Calculated properties

At the HSE06 hybrid DFT level, silver on the hafnium site in monoclinic hafnia in P2<sub>1</sub>/c (charge -2, spin 1/2, about C1 symmetry, nucleus: Ag with 4 O at 2.06 to 2.23 Å, part of the defect and with the most spin) (remark: transition-metal guests' couplings missed their lab check; the orbital term is left out, and may be large) shows a smallest-magnitude principal value of the ¹⁰⁷Ag hyperfine tensor of 72.2 MHz, a ¹⁰⁷Ag HFC tensor eigenvalue with the second-largest absolute value of 96.8 MHz, a strongest principal component of the silver-107 hyperfine interaction of 192 MHz and a core-polarization part of the isotropic ¹⁰⁷Ag hyperfine coupling of 21.6 MHz.